Simulation summary

- Cd2ZnSe2S (Cmc21), Cd on Zn's site, in the growth that favours it most: r2SCAN+rVV10 with HSE06 band edges E_f(q = 0, EF = E_VBM) 0.01 eV
- 4H-SiC (P63mc), N on C's site next to S on C's site: HSE06 (remark: at or just beyond a band edge in HSE06) (0/-1) charge transition level above the VBM 3.16 eV, (0/-1) charge transition level below the CBM -0.02 eV
- Y3InO (Pm-3m), (111) surface, ending in half a plane of O over Y3In: r2SCAN electron work function 3.7 eV
- A-type La2O3, Al_La-V_La associate: HSE06 (remark: the host may rearrange around Al_La–v_La(0); Al_La–v_La can rearrange into a lower defect; shallow levels aren't counted) highest stable q 0 e
- Co5V4Sb5 (I-4), (312) surface, outermost layer V4Co3Sb4, subsurface CoSb: r2SCAN electron work function 4.4 eV
- Ge5Si11 (P1), (031) surface, outermost layer Ge5Si11, subsurface Ge5Si11, from the bulk band edges: HSE06 ionization potential (IP) 5.1 eV
- Zr4O (R-3), (10-11) surface, outermost layer a half-occupied layer of O, subsurface Zr, Zr, Zr and O: r2SCAN shift of the outer O atoms toward the vacuum, relative to the slab midplane -0.17 angstrom
- monoclinic InSe, P_Se, growth conditions giving the lowest defect formation energy: r2SCAN+rVV10 with HSE06 band edges E_f(q = +2, EF = E_VBM) 1.60 eV, E_f(q = +1, EF = E_VBM) 1.25 eV, E_f(q = -1, EF = E_VBM) 1.71 eV